missing O atom near the interface of amorphous La2O3 with amorphous SiO2, distance to interface 1 = 6.0 Å, in a-SiO2, Si coordination number 2 | HISS (remark: one site in one model; shallow levels aren't counted) | preferred charge state for a Fermi level at the valence band top of amorphous La2O3: 2 e | stable charge state at the CBM of amorphous La2O3: 0.00 e